First-principles data

- Li2GaGeO3N (#4): a calculation of effective masses (r²SCAN on HSE06's structure, without spin-orbit coupling) abs(E_c↑ − E_c↓) 0.00 eV, energy of the next band above the CBM at the same k-point, relative to the CBM 2.91 eV, smallest separation ΔE_min to the next band for near-edge hole states 0.18 eV, effective hole mass m_h* along the direction of smallest mass 3.47 m₀, absolute VBM offset between spin channels 0.00 eV, splitting between the top two valence bands at the VBM 0.32 eV
- Zn3Se2Cl2 (#115): a calculation of effective masses (r²SCAN on HSE06's structure, without spin-orbit coupling) abs(E_c↑ − E_c↓) 0.00 eV, energy of the next band above the CBM at the same k-point, relative to the CBM 1.24 eV, smallest separation ΔE_min to the next band for near-edge hole states 0.00 eV, effective hole mass m_h* along the direction of smallest mass 0.64 m₀, m_h* along the heaviest direction 7.18 m₀, absolute VBM offset between spin channels 0.00 eV